DFT results

PET-OMat-S (machine-learned potential) predicts that ZrY3As4 in Cmmm has a ΔE_f of -1.4 eV/atom.

GGA-PBEsol gives In5Cu3Ag2 in P3m1 a ΔE_f of 0.1 eV/atom.

r2SCAN-L predicts that tin ditelluride (SnTe2) in I4/mcm has a ΔE_f of -0.1 eV/atom.

r2SCAN+rVV10 predicts that C16H11ClO in P1 has a ΔE_f of -0.1 eV/atom.